First-principles data

crystal; symmetry; case; functional; remark; surface energy per unit area [J m⁻²]; experimental value
intermetallic Fe2CoPd; P4/mmm; (110) facet, thickness t = 3.9 Å; DFT-PBE; -; 1.92; -
Al3 P1 Sb2; Imm2; (100) facet, thickness t = 8.4 Å; DFT-PBEsol; -; 0.67; -
2H-ZnSe; -; (10-10) facet, thickness t = 13.8 Å; PET-MAD-S 1.6 (machine-learned potential); -; 0.39; ZnSe (F-43m): surface energy 0.6 J/m² ((110) face, fracture energy, fracture experiments)
zinc-blende BP; F-43m; (110) facet, thickness t = 11.3 Å; PET-MAD-S 1.6 (machine-learned potential); -; 2.14; -
Zr2CAl MAX phase; P63/mmc; (10-10) facet, thickness t = 5.7 Å; PET-OMAD-S (machine-learned potential); -; 2.06; -
As1 Mo2 P1; Pmc21; (010) facet, thickness t = 19.2 Å; PBE+rVV10L; doubtful: it includes the strain energy of another functional's geometry; 2.52; -
Sb4 Se3 Te3; C2/m; (010) facet, thickness t = 6.2 Å; revPBE; doubtful: it includes the strain energy of another functional's geometry; 0.30; -
InScO3 (indium scandium oxide); C2/m; (100) facet, thickness t = 11.5 Å; DFT (LDA); doubtful: it includes the strain energy of another functional's geometry; 1.22; -